Computed values

According to PBEsol, CaMgCd [Imma] has a ρ of 3.85 g/cm^3 and a density of states at the Fermi level of 0.65 per eV per atom. At the r2SCAN level, Zr2PdSe4 [Pm] shows a heat of formation of -1.32 eV per atom. At the r2SCAN level, NdPaO4 [I41/amd] shows a volume per atom of 13.7 Å3/atom. According to r2SCAN, Cu4KTe4Se [Immm] has a heat of formation of -0.30 eV per atom. At the r2SCAN, of the electrons alone, at long wavelengths level, Hg2SiTe4 [I-4] shows a refractive index anisotropy (Δn) of 0.146 and an optical refractive index of 3.373. Measurements on ThS (Fm-3m) find a density of 9.57 g/cm³ (NaCl type) and a cohesive energy of 6.55 eV per atom (heat of atomization). According to r2SCAN, rock-salt thorium monosulphide has a ρ of 9.36 g/cm^3, a decomposition energy ΔEd (compound minus competing phases) of -126 meV per atom, a cohesive energy of the solid of 6.49 eV per atom and a density of states at the Fermi level of 0.63 per eV per atom. According to r2SCAN+rVV10, beta-tantalum hemihydride has a volume per atom of 12.8 Å3/atom. At the HSE06 level, SnInLiO4 [Imma] shows a heat of formation of -1.75 eV per atom.